T′-lanthanum copper oxide; PBEsol+DMFT; max. long-lived d moment (PM state) 0.153 μ_B; instantaneous d-shell moment (maximum over sites) 0.729 μ_B